| Crystal | System | Theory | Remark | Result |
|---|---|---|---|---|
| bare hexagonal La2O3(0001) | Cl atom (in Cl4Si2; bonded to Si; one of 2 alike) of reacted Si2Cl6 (split into Cl4Si2 (on La and O) and 2 × Cl (on La)), coverage 0.83 per nm² | PBEsol ΔSCF on r2SCAN+rVV10 geometries | not checked against measurements; other products may be lower; a little less sure, as it converged slowly | chemical shift ΔEb of the chlorine 2p3/2 binding energy relative to chlorine bonded to silicon in Si₂Cl₆ vapour -2.27 eV |
| clean α-Al₂O₃(0001) | Cl atom (bonded to Al of the surface; one of 2 alike) of reacted SiCl2 (split into Si (on O) and 2 × Cl (on Al)), at a coverage of 0.73/nm² | HSE06 ΔSCF on r2SCAN+rVV10 geometries | not checked against measurements; other products may be lower | chemical shift ΔEb of the chlorine 2p3/2 binding energy relative to chlorine bonded to silicon in SiCl₂ vapour -3.18 eV |
| (2×2) phase of fcc-site O on Ir(111) at 1/4 ML coverage | Cl atom (bonded to Si; one of 2 alike) of intact adsorbed SiMeCl3, at a coverage of 0.98/nm² | RPBE ΔSCF on r2SCAN+rVV10 geometries | not checked against measurements; at best metastable, as a reacted form is lower; the hole is probably overscreened in this small cell; a charge-transfer final state, so the main line may lie higher | core-level Cl 2p3/2 binding-energy shift (relative to Cl bonded to Si in gaseous SiMeCl3, after adding the adsorbate-free surface's work function) -0.64 eV |
| bare (111)-oriented palladium surface | Cl atom (in ClSi; bonded to Si) of reacted Si2Cl6 (split into Cl3Si (on Pd), 2 × Cl (on Pd) and ClSi (on Pd)), at a coverage of 0.95/nm² | RPBE ΔSCF on r2SCAN+rVV10 geometries | not checked against measurements; other products may be lower | Cl 2p3/2 binding energy shift relative to Cl bonded to Si in gas-phase Si₂Cl₆ (work function of the adsorbate-free surface added) -2.17 eV |
| low-cristobalite SiO₂ (101) facet terminated by single silanols at 4.9/nm² | Cl atom (in Cl3HMoO2; bonded to Mo; accepting 2 H bonds from O; one of 2 alike) of the adsorbed product of the step O-MoCl4* + H2O2 → O-MoCl3(OOH)* + HCl (earlier: MoCl5 binds at O-H and loses Cl as HCl), at a coverage of 0.61/nm² | PBEsol ΔSCF on r2SCAN+rVV10 geometries | not checked against measurements; the product may have lower forms | chemical shift ΔEb of the chlorine 2p3/2 binding energy relative to chlorine bonded to hydrogen in HCl vapour -2.78 eV |
| clean NiSi(010) (Pnma setting, b the shortest axis) | Cl atom (bonded to Ge) of intact adsorbed GeCl4, at a coverage of 0.89/nm² | r2SCAN ΔSCF on r2SCAN+rVV10 geometries | not checked against measurements; the thin slab distorts; the surface is metastable, as it has a lower form; partly dissociated, with a bond stretched by over 18%; at best metastable, as a reacted form is lower; a charge-transfer final state, so the main line may lie higher | Cl 2p3/2 binding energy shift relative to Cl bonded to Ge in gas-phase GeCl₄ (work function of the adsorbate-free surface added) -3.14 eV; Cl 2p3/2 BE shift due to final-state effects, referenced to Cl bound to Ge in GeCl₄ vapor (WF of the adsorbate-free surface added to the BE) -2.37 eV |
| Si(100)-(2×1), with one OH and one H on each dimer, and every OH on the same side of the row | Cl atom (bonded to Sn; Cl-Sn 2.34 Å) of intact adsorbed SnCl4, coverage 0.85 per nm² | PBEsol ΔSCF on r2SCAN+rVV10 geometries | not checked against measurements; the surface is metastable, as it has a lower form; at best metastable, as a reacted form is lower; less sure, as electrons probably drifted into a level that the hole pulls down | chemical shift ΔEb of the chlorine 2p3/2 binding energy relative to chlorine bonded to tin in SnCl₄ vapour -2.90 eV |
| O-covered Mo(110) (0.50 ML, threefold sites, 2×1) | Cl atom (bonded to Ta, and to 2 Mo of the surface; one of 2 alike) of intact adsorbed TaCl5, at a coverage of 0.89/nm² | PBEsol ΔSCF on r2SCAN+rVV10 geometries | not checked against measurements; at best metastable, as a reacted form is lower | ΔEB(Cl 2p3/2) + Φ(adsorbate-free surface), relative to the average over 5 Cl bonded to Ta in gaseous TaCl₅ -1.87 eV |
| β-Si₃N₄(0001) carrying 6.0 F nm⁻² and 6.0 NH nm⁻² | Cl atom (bonded to Ta; Cl-Ta 2.30 Å; one of 4 alike) of intact adsorbed TaCl5, at a coverage of 0.67/nm² | r2SCAN ΔSCF on r2SCAN+rVV10 geometries | not checked against measurements | core-level Cl 2p3/2 binding-energy shift relative to Cl bonded to Ta in gaseous TaCl₅, a mean over 5 such atoms -1.39 eV; initial-state term of the Cl 2p3/2 core-level binding-energy shift relative to Cl with an Ta neighbour in gaseous TaCl₅, averaged over 5 such atoms -0.50 eV; screening-induced part of the Cl 2p3/2 core-level shift relative to the average of 5 Cl atoms bonded to Ta in free TaCl₅ molecules -0.89 eV |
| clean InP(110) | Cl atom (in ClH2Si; bonded to Si) of reacted SiH2Cl2 (split into ClH2Si (on P) and Cl (on In)), at a coverage of 0.68/nm² | r2SCAN ΔSCF on r2SCAN+rVV10 geometries | not checked against measurements; other products may be lower | chemical shift ΔEb of the chlorine 2p3/2 binding energy relative to chlorine bonded to silicon in SiH₂Cl₂ vapour -1.54 eV; initial-state contribution to the Cl 2p3/2 core-level shift relative to Cl bonded to Si in gas-phase SiH₂Cl₂ 0.54 eV; final-state relaxation contribution to the Cl 2p3/2 chemical shift from chlorine bonded to silicon in the free SiH₂Cl₂ molecule -2.08 eV |
| bare (110)-oriented copper surface | Cl atom (in ClMoO2; bonded to Mo, and to Cu of the surface) of the adsorbed product of the step MoO2Cl2 → MoO2Cl* + Cl*, at a coverage of 0.93/nm² | RPBE ΔSCF on r2SCAN+rVV10 geometries | not checked against measurements; not fully relaxed in its magnetic state; the product may have lower forms | Cl 2p3/2 binding energy shift relative to Cl bonded to Mo in gas-phase MoO₂Cl₂ (work function of the adsorbate-free surface added) -3.16 eV |
| bare bixbyite Y2O3(111) | Cl atom (bonded to 3 Y of the surface) of reacted SiMe3Cl (split into C3H9Si (on O and Y) and Cl (on Y)), coverage 0.52 per nm² | r2SCAN ΔSCF on r2SCAN+rVV10 geometries | not checked against measurements; other products may be lower | shift in chlorine 2p3/2 binding energy from that of chlorine bonded to silicon in trimethylchlorosilane (TMCS) vapor -2.11 eV; initial-state part of the Cl 2p3/2 shift (relative to Cl bonded to Si in gaseous SiMe3Cl) -0.74 eV; final-state (screening) part of the Cl 2p3/2 shift (relative to Cl bonded to Si in gaseous SiMe3Cl) -1.37 eV |